Computed values

Pd2Mg [Pnma]; r²SCAN with the coupling to phonons; γ (r2SCAN) 1.55 mJ/(mol K²)